Calculated properties

r²SCAN gives amorphous ZrO2 with a Pb3W overlayer (remark: a learned potential made the glass) a vacuum work function of the separated metal slab of 3.852 eV and a work of adhesion W_ad for rigid separation of 0.354 J m⁻².
HSE06 + spin-orbit coupling gives the AlAs0.9375Sb0.0625/GaAs0.9375Sb0.0625 heterojunction, strained to AlAs0.9375Sb0.0625 (001) a conduction band offset of GaAs0.9375Sb0.0625 with respect to AlAs0.9375Sb0.0625 of -0.238 eV, a valence band offset of AlAs0.9375Sb0.0625 with respect to GaAs0.9375Sb0.0625 of -0.547 eV, a calculated energy gap of AlAs0.9375Sb0.0625 of 1.856 eV and a calculated energy gap of GaAs0.9375Sb0.0625 of 1.070 eV.
r²SCAN+rVV10 gives Pt (001) bonded to β-NaFeO2-type LiGaO2 (010) an interlayer distance at the interface of 2.07 angstrom.
HSE06 + spin-orbit coupling gives the Ge/In0.0625Ga0.9375As0.9375P0.0625 heterojunction, strained to GaAs (110) (remark: this method failed a lab check: barrier for electrons) a conduction band offset of In0.0625Ga0.9375As0.9375P0.0625 with respect to Ge of -0.031 eV.
HSE06 gives a CuBr (110)/Ga2AsP (100) [zincblende (110)] heterostructure, coincidence cell 3 (remark: this method missed its lab check) a valence band offset of CuBr with respect to Ga2AsP of -0.28 eV and a conduction band offset of CuBr with respect to Ga2AsP of 0.13 eV.
r²SCAN predicts that the NiGa/3C-SiC (110) interface has a specific interfacial energy of 1.88 J m⁻².
a dielectric-dependent hybrid + spin-orbit coupling gives the K0.5Na0.5TaO3/KTaO3 heterojunction, strained to K0.5Na0.5TaO3 (001) (remark: this method failed a lab check: barrier for electrons) a conduction band offset of KTaO3 with respect to K0.5Na0.5TaO3 of -0.127 eV.
r²SCAN with HSE06 band edges predicts that amorphous ZrO2 with a CoSn overlayer (remark: a learned potential made the glass; doubtful) has a p-type Schottky barrier height of 3.608 eV.
r²SCAN+rVV10 gives the Mo (110)–single-layer ZrS2 interface (remark: the sheet didn't stay whole) a work of adhesion W_adh for rigid separation of 2.488 J m⁻², an equilibrium interlayer distance d_eq of 2.069 angstrom, a work function Φ of the contact of 4.670 eV and a shift of the vacuum level caused by the 2D overlayer of 0.466 eV.
r²SCAN+rVV10 predicts that Ta (110) on a NbAs2 (20-1) substrate has a work of interfacial separation of 4.67 J m⁻², a shortest nearest-neighbour distance across the interface of 2.61 angstrom and a work function difference (Ta minus NbAs2) of -0.11 eV.
r²SCAN+rVV10 predicts that Tl (0001) bonded to anti-rutile-type Ti2N (101) has a work of separation (WoS) of 1.92 J m⁻², a work of adhesion (lesser of the work of separation and twice the metal surface energy) of 0.94 J m⁻², a wetting angle of 0 degrees and an interlayer distance at the interface of 2.09 angstrom.
r²SCAN+rVV10 gives Fm-3m NaCl(100) on Fm-3m MgSe(100) a work of interfacial separation of 0.65 J m⁻², a shortest nearest-neighbour distance across the interface of 2.79 angstrom and an interface dipole of -1.53 eV.
r²SCAN gives the Ti2Ga/AlGaN2 (0001) interface a specific interfacial energy of -0.52 J m⁻².
r²SCAN with hybrid band edges gives amorphous Dy0.6Si0.4O1.24N0.31 on GaN (remark: a learned potential made the glass; this method failed a lab check: barrier for electrons; 4f levels left out) an electron barrier height of 1.945 eV.
r²SCAN+rVV10 predicts that trigonal GeO2 (10-10) on an Ag (111) substrate (remark: an idealized interface; this method failed its lab check) has a relaxed-ion A/C of the interface of -0.8 m²/F and an interface contribution to EOT (relaxed ions) of -0.3 angstrom.
r²SCAN+rVV10 with HSE06 band edges predicts that Cu3Al (100) on a rhombohedral CuAlO2 (01-12) substrate (remark: this method failed a lab check: a barrier's change between two metals on one substrate) has an n-type Schottky barrier height of 1.86 eV and a p-type Schottky barrier height of 1.64 eV.
r²SCAN+rVV10 with HSE06 band edges gives ZrSi2 (021) on a Pb2O3 (10-1) substrate (remark: this method failed a lab check: a barrier's change between two metals on one substrate) an n-type Schottky barrier height of 0.05 eV and a p-type Schottky barrier height of 1.94 eV.
r²SCAN+rVV10 with HSE06 band edges predicts that CaAg (010) on an AlF3 (0001) substrate (remark: this method failed a lab check: a barrier's change between two metals on one substrate) has an n-type Schottky barrier height of 2.61 eV and a p-type Schottky barrier height of 8.14 eV.
r²SCAN gives the TaSi2/Si (111) interface, with segregated Se a specific interfacial energy of 1.58 J m⁻².
r²SCAN predicts that the Sc/3C-SiC (100) interface has a specific interfacial energy of 0.15 J m⁻².
r²SCAN gives Rh2Sb on β-Ga2O3(001) a specific interfacial energy of 1.66 J m⁻².
r²SCAN+rVV10 with HSE06 band edges predicts that a vertical HfSe3/WTeSe heterostructure of monolayers (remark: this method failed a lab check: barrier for holes) has a valence band offset of WTeSe with respect to HfSe3 of 0.262 eV.
r²SCAN+rVV10 with HSE06 band edges gives a SrMg2As2 (0001)/GeSe (100) heterostructure a valence band offset of SrMg2As2 with respect to GeSe of -0.09 eV and a conduction band offset of SrMg2As2 with respect to GeSe of 0.44 eV.
r²SCAN+rVV10 with HSE06 band edges gives ZrW2 (111) on a HgCdTe2 (001) [zincblende (100)] substrate (remark: this method failed a lab check: a barrier's change between two metals on one substrate) an n-type Schottky barrier height of -0.34 eV and a p-type Schottky barrier height of 0.77 eV.
r²SCAN+rVV10 with HSE06 band edges gives Rh (111) bonded to fluorite-type CaF2 (111) an n-type Schottky barrier height of 4.12 eV.
r²SCAN+rVV10 predicts that Pm-3n W(100) on R-3 CaMgC2O6(10-14) (remark: this method failed a lab check: work of separation) has a work of interfacial separation of 0.97 J m⁻².
r²SCAN with hybrid band edges predicts that amorphous Zr0.7Si0.3O2 on monolayer WSe2 (remark: a learned potential made the glass; this method failed its lab check) has an electron barrier height of 1.121 eV and a hole barrier height of 3.341 eV.
r²SCAN with HSE06 band edges predicts that the Mg/GaAs (110) interface (remark: this method failed a lab check: a barrier's change between two contacts on one III–V crystal; this method failed a lab check: a barrier's change between two nitrides or other such compounds on Si or Ge) has an n-type Schottky barrier height of 0.53 eV and a p-type Schottky barrier height of 0.69 eV. When Mg on GaAs is measured, the Schottky barrier for electrons is 0.62 eV (I/V curves) and the Schottky barrier for holes is 0.55 eV (p-type, I-V).
r²SCAN+rVV10 predicts that P42/mnm RuO2(101) on Pnnm FeAs2(010) (remark: this method failed a lab check: work of separation) has a work of interfacial separation of 1.40 J m⁻².
r²SCAN+rVV10 gives F-43m GaN(100) on F-43m BP(100), fit 2 (remark: this method missed its lab check) a conduction band offset of GaN with respect to BP of -1.09 eV.
dielectric-dependent PBE0 predicts that an amorphous P0.6Ho0.4O2.1 gate dielectric on GaN (remark: a learned potential made the glass; 4f levels left out) has a calculated insulator band gap of 8.563 eV.
r²SCAN with HSE06 band edges predicts that the Pd/6H-SiC (000-1) interface (remark: this method failed its lab check) has an n-type Schottky barrier height of 1.00 eV and a p-type Schottky barrier height of 1.91 eV. When Pd on SiC (6H) is measured, the Schottky barrier for electrons is 1.268 eV (single crystal, (0001) face, n-type, centre of local barrier distribution, diode with ideality factor 1.49, BEEM).